First-principles data

a-In–Ga–Zn–O with cation ratio In:Ga:Zn = 3:1:2, O atom (bonded to 3 In and 1 Zn at 2.11 to 2.56 Å), pristine, quenched model 4; LAK on r2SCAN geometries (remark: such values missed their lab check; a learned potential made the glass); quadrupole coupling C_Q of ¹⁷O: 3.60 MHz
gaseous SiMe2(OiPr), name: isopropoxodimethylsilicon; PBE0-D3(BJ)//ωB97X-D3(BJ) (remark: not checked against measurements); vertical ionization energy: 7.09 eV; adiabatic ionization energy: 5.87 eV; vertical electron affinity: 0.23 eV; adiabatic electron affinity: 0.85 eV; anion vertical detachment energy: 1.49 eV
3C-SiC (F-43m) containing 1.8×10²¹ cm⁻³ of substitutional Al_Si (3.7% of the Si sublattice), periodically repeated neutral impurity with -43m point symmetry, at the pure host's r2SCAN lattice constants; r2SCAN meta-GGA (remark: not checked against measurements); mean nearest-neighbor distance of Al: 1.969 Å; displacement of Al from the lattice site: 0.00 Å; mean nearest-neighbor distance of the replaced atom in the undoped host: 1.887 Å
WSi2 (tungsten disilicide) (I4/mmm), Cu atom occupying a Si lattice site; r2SCAN + defect scattering theory (remark: not checked against measurements; only the initial slope, as a whole at.% may add far less; may not be converged with the cell's size); residual resistivity in the dilute limit (averaged over directions): 66.3 μΩ cm per at.%; residual resistivity in the dilute limit (along a): 72.0 μΩ cm per at.%; residual resistivity in the dilute limit (along c): 54.8 μΩ cm per at.%
amorphous InGaZnO4 (cooled at 270 K/ps), O atom (bonded to 1 In and 3 Zn at 1.89 to 2.17 Å) (the higher in coupling of 2 such), defect-free, quenched sample 8; r2SCAN with semicore states (remark: such values missed their lab check; a learned potential made the glass); quadrupole coupling C_Q of ¹⁷O: 3.57 MHz
B1 magnesia, Zr atom occupying a Mg lattice site, Δμ_i = 0 for all elements, relative to the elemental phases; rev-vdW-DF2 with HSE06 band edges (remark: not checked against measurements); formation energy with Fermi level in mid gap: -0.11 eV; most stable charge with Fermi level in mid gap: 2 e
α-aluminum oxide (R-3c), O vacancy defect, charge +1, spin 1/2, about C2 symmetry, nucleus: Al with 5 O at 1.84 to 1.95 Å, with the most spin, mean of 2 alike; DD-PBE0 on HSE06 geometries (remark: the isotropic part lacks core polarization); isotropic ²⁷Al hyperfine coupling a: 138 MHz; axial ²⁷Al hyperfine coupling b (A∥ = a + 2b): 12.8 MHz
wurtzite AlN with Lu on 16.7% of the cation sites, (0001) film at +1% biaxial strain, one quasi-random Al40Lu8N48 cell; r2SCAN+rVV10; volume per cation site: 22.73 Å³; c/a ratio: 1.545; mean internal parameter u: 0.3904; mean in-plane stress (positive if tensile): 3.6 GPa
dysprosium-doped zinc blende AlN, 8.33 at.% on the cation sublattice, fully relaxed, single Al44Dy4N48 SQS; r2SCAN meta-GGA (remark: not checked against measurements); lattice constant a: 4.444 Å
isolated slab with 8 metal-atom layers built from bulk P42/nmc ZrO2 in the (100) orientation, indexing cell: 3.6 × 3.6 × 5.2 Å, surface substitution: O → 2 F, count on each face: 3 per 37 Å² cell; r2SCAN+rVV10 (remark: not checked against measurements; it may have no barrier to the lower form; only metastable); surface energy (mean of both faces, relative to the crystal and free HF and H2O at 0 K): -0.8 J/m2; energy relative to the bulk monoclinic (P21/c) phase and free HF and H2O at 0 K: -171.4 meV per cation; energy above the lowest structure found for this film: 59 meV per cation; magnitude of the difference between its faces' vacuum levels: 0.12 eV
gas-phase dissociation IrCp(N2)⁻ → Ir(N2)⁻ + Cp; ωB97M-V//ωB97X-D3(BJ) (remark: not checked against measurements; far from the other functionals; a ground state's spin is unsure); dissociation energy at 0 K: 3.84 eV
unmodified copper (100), ordered monolayer of the carboxylic acid C11H5F17O2 (R-COOH → RCOO* + ½ H2, R = 1H,1H,2H,2H-perfluorodecyl); rev-vdW-DF2 (remark: this kind of calculation missed its lab check); packing density with the lowest energy per molecule (out of 2.25, 2.63 and 3.16): 2.63 molecules/nm²
gaseous Mo(C2H4)(CO)⁺, sextet, cation of: carbonyl(ethylene)molybdenum; ωB97X-D3(BJ) (remark: a ground state's spin is unsure); shortest Mo-C distance (center to ligand): 2.219 Å; longest Mo-C distance (center to ligand): 2.506 Å; C-Mo-C2H4 angle: 180 degrees
(0001) face of beta-Si3N4 carrying 6.0 NH2 sites and 6.0 NH sites per nm², band of the N-C stretch of CH2 bonded to C and N (mixed with the N-C stretch of CH3 bonded to N; rock of CH3 bonded to C; 2 modes per cell) at the reacting site after the step N-H* + Hf(NEtMe)4 → N-Hf(NEtMe)3* + HNEtMe, cell covering 1.5 square nanometres; DFT (PBEsol) (remark: such values missed their lab check in r2SCAN+rVV10; the product may have lower forms); harmonic wavenumber (intensity-weighted mean): 1150 cm-1
hexagonal gallium(III) nitride, Rh atom occupying a Ga lattice site, total magnetic moment 2 μB for q = 0 and 3 μB for q = -1; DD-r2SCAN + one-dimensional multiphonon theory with HSE06 coupling (remark: such values missed their lab check badly, and real capture can be far faster); direct multiphonon capture cross-section at 300 K (electron capture at charge 0): 1.2e-18 cm²
homogeneous gas-phase protolytic reaction between MoCl5 and HCOOH producing Mo(HCOO)Cl4 and HCl; collision-limit rate theory on PW6B95-D3(BJ)//ωB97X-D3(BJ) (ωB97X-V for some structures) (remark: the same calculation in ωB97M-V missed its lab check on rates; no saddle was found, and the real rate may be far lower); log10 of an upper bound on the rate constant in cm³ molecule⁻¹ s⁻¹ (100 °C, high-pressure limit): -10.3; log10 of an upper bound on the rate constant in cm³ molecule⁻¹ s⁻¹ (200 °C, high-pressure limit): -10.3; log10 of an upper bound on the rate constant in cm³ molecule⁻¹ s⁻¹ (300 °C, high-pressure limit): -10.3; log10 of an upper bound on the rate constant in cm³ molecule⁻¹ s⁻¹ (400 °C, high-pressure limit): -10.3